Calculated properties

When an O atom (bonded to H and C, and to La of the surface; donating an H bond to O) of intact adsorbed hexafluoroacetylacetone (enol) on bare hexagonal La2O3(0001) (coverage 0.83 per nm²) is calculated with r²SCAN ΔSCF on r²SCAN+rVV10 geometries (remark: not checked against measurements), the initial-state part of the O 1s shift (relative to O bonded to H and C in gaseous Hhfac) is -1.94 eV.
We ran r²SCAN ΔSCF on r²SCAN+rVV10 geometries on an O atom (bonded to Ru, and to Hf of the surface) of intact adsorbed RuO4 on OH-terminated m-HfO2(001) (7.6 bridging OH nm⁻²) (0.95 nm⁻² coverage) (remark: not checked against measurements) and found that its initial-state component of the O 1s binding energy shift with respect to O bound to Ru in gaseous RuO4 is -0.19 eV.
We ran r²SCAN ΔSCF on r²SCAN+rVV10 geometries on an O atom (bonded to N, and to Zr of the surface) of intact adsorbed N2O on OH-terminated m-ZrO2(-111) (4.5 bridging OH nm⁻²) (0.75 nm⁻² coverage) (remark: not checked against measurements) and found that its initial-state component of the O 1s binding energy shift with respect to O bound to N in gaseous N2O is 0.47 eV.